Simulation summary

We ran r2SCAN+rVV10 on the ruthenium aluminide (110)/cobalt disilicide (110) interface and found that its work of separation is 4.51 J/m², its shortest distance across is 2.40 Å and its contact potential is -0.23 eV.
We ran r2SCAN+rVV10 with HSE06 band edges on thallium iodide (111) on a silica(100) [P4$_{1}$2$_{1}$2] substrate and found that its valence offset (film less substrate) is 3.30 eV.
We ran HSE06 on Te impurity on the As site at the Pt(001)/GaAs(001) interface (1.56×10¹⁴/cm²) (remark: the reference site may not be converged; a lone dopant may differ; an idealized interface; the same calculation in r2SCAN failed its lab check on Si and Ge) and found that its segregation energy (from the interior of GaAs) is -1.34 eV.
When Ibam SiS2(110) on R3m BaTiO3(11-20) is calculated with r2SCAN+rVV10, the work of separation is 0.29 J/m², the shortest distance across is 3.01 Å and the interface dipole is -0.46 eV.